Computed values

compound; symmetry; case; method; volume [Å³/atom]
zirconium tungsten telluride ZrWTe8; #89; -; DFT-PBEsol; 28.9
In2TeSe; #160; -; PBE+D3(BJ); 31.9
NbWS3Te; #25; +1.6% uniaxial strain along [001]; PBE+D3(BJ); 19.7
LiScFe2O4; P4/mmm; at 6 GPa; DFT-PBE; 9.7